Simulation summary

H at the Σ9 symmetric tilt GB in fcc Cu with boundary plane (114) and tilt axis [1-10], interstitial site, solute coverage 3.69 atoms/nm²
functional: r²SCAN
remark: a lower structure may exist
shortest H-Cu distance: 1.86 Å
Bader charge of the H solute: -0.29 e
expansion normal to the boundary, relative to the clean one: 0.08 Å